Calculated properties

T-phase (P42/nmc) Hf0.5Zr0.5O2 (110) film with 2 layers of metal ions and vacuum on both sides, 3.6 × 3.6 × 5.2 Å cell setting, Hf/Zr ordered in alternate layers, 2 O removed per 26 Å² of each surface and 2 F added per atom removed | r²SCAN+rVV10 (remark: not checked against measurements; the film left that phase as it relaxed, and what it became depends on the search; the k-mesh can miss a band edge) | VBM depth below the mean vacuum level of the two faces 7.83 eV | χ (mean of both faces) 3.15 eV | computed band gap Eg (counting any surface states) 4.7 eV
vacuum-separated ZrO2 (100) slab containing 6 cation planes and constructed from the antipolar orthorhombic structure (space group Pbca), indexing cell: 10.1 × 5.3 × 5.1 Å, supercell: 2×1, surfaces: bare | HSE06 on r²SCAN+rVV10 geometries (remark: not checked against measurements; the k-mesh can miss a band edge) | VBM depth below the mean vacuum level of the two faces 8.65 eV | χ (mean of both faces) 3.55 eV | computed band gap Eg (counting any surface states) 5.1 eV
a free-standing (010) film of 6 cation layers cut from monoclinic (P21/c) HfO2, with 4 H2O taken up on each face per 26 Å² cell | one-shot HSE06 on r²SCAN+rVV10 orbitals and geometries (remark: this method missed its lab check; some molecules are loosely bound and turn easily; sensitive to the arrangement of H; the k-mesh can miss a band edge) | E_vac − E_VBM(bulk) averaged over both surfaces 6.35 eV
free-standing GeO2 in the rutile structure (P42/mnm, (110) slab, thickness = 4 cation layers), bare slab subjected to a biaxial strain of +2% | one-shot HSE06 on r²SCAN+rVV10 orbitals and geometries (remark: not checked against measurements; the k-mesh can miss a band edge) | VBM depth below the mean vacuum level of the two faces 9.06 eV | χ (mean of both faces) 6.09 eV | computed band gap Eg (counting any surface states) 3.0 eV
a free-standing (10-10) film of 6 cation layers cut from wurtzite (P63mc) AlN, 2×1 cell, with 2 HF taken up on each face per 31 Å² cell | one-shot HSE06 on r²SCAN+rVV10 orbitals and geometries (remark: not checked against measurements; sensitive to the arrangement of H; the k-mesh can miss a band edge) | VBM depth below the mean vacuum level of the two faces 9.09 eV | χ (mean of both faces) 3.25 eV | computed band gap Eg (counting any surface states) 5.8 eV
freestanding anatase (I41/amd) TiO2 (112) slab with 8 cation layers, clean surface | one-shot HSE06 on r²SCAN+rVV10 orbitals and geometries (remark: not checked against measurements; the k-mesh can miss a band edge) | VBM depth below the mean vacuum level of the two faces 8.86 eV